With PBEsol+U, we obtain for VAlF₅ (001) (Immm, No. 71) (film thickness 11.3 Å) (remark: doubtful: it includes the strain energy of another functional's geometry) an E_surf of 1.03 J/m2.
Calculations on Mg₂Hf₂Pt₃ (101̄1) (R3̄m, No. 166) (film thickness 3.9 Å) with HSE06 (remark: doubtful: it includes the strain energy of another functional's geometry) yield an E_surf of 1.74 J/m2.
Calculations on TaRuCoZn (110) (F4̄3m, No. 216) (film thickness 12.7 Å) with HSE06 (remark: doubtful: it includes the strain energy of another functional's geometry) yield an E_surf of 2.92 J/m2.
Calculations on Ti₂GaC MAX phase (101̄0) (P6₃/mmc, No. 194) (film thickness 5.3 Å) with SevenNet-l3i5 (machine-learned potential) yield an E_surf of 1.85 J/m2.
Calculations on the (110) surface of Li3NbO4 (Pmn21) (8.5 Å film) with HSE06 yield an E_surf of 0.45 J/m2.
With mBEEF, we obtain for the (100) surface of ZrMnPt2 (I4/mmm) (12.0 Å film) (remark: doubtful: it includes the strain energy of another functional's geometry) an E_surf of 1.76 J/m2.
With r2SCAN+rVV10, we obtain for BaYNO (100) (Pca2₁, No. 29) (film thickness 10.7 Å) an E_surf of 0.99 J/m2.
Calculations on Sc₄IrCoNi₂ (112̄0) (R3̄m, No. 166) (film thickness 8.9 Å) with GAM (remark: doubtful: it includes the strain energy of another functional's geometry) yield an E_surf of 1.66 J/m2.